HSE06 predicts that Al-site Hg (5-fold site) in monoclinic Ti-Co-Cu-Al compound Ti2CoCu3Al2 (No. 6) (1 in 8) (remark: doubtful: the cell isn't fully relaxed) has a density of states N(E) averaged over approximately EF ± 0.4 eV of 0.413 states/eV per atom.

r2SCAN predicts that Mn-site Re (next to 2 Co, 4 Fe and 6 Mn) in orthorhombic Mn-Fe-Co compound Mn2FeCo (No. 25) (1 in 16) has a density of states N(E) averaged over approximately EF ± 0.4 eV of 1.144 states/eV per atom.